First-principles data

Zr2ScIr6Co3 (C2/m) / DFT-PBEsol / Poisson's ratio from the Hill-averaged bulk and shear moduli 0.286 / longitudinal sound speed in the polycrystalline material 5.286 km/s / polycrystalline shear wave velocity 2.894 km/s / Debye characteristic temperature from elastic data 396.5 K